Calculated properties

## rhombohedral Rb₃NaTh₃S₈ [R-3m]
r²SCAN+rVV10 results
computed least direct gap: 2.66 eV
computed band gap with spin-orbit coupling: 2.60 eV

## monoclinic LiFeWO₄Cl [P2₁/m]
r²SCAN+U results
electron mass (along b): 2.6 m_e
electron mass (along c): 2.9 m_e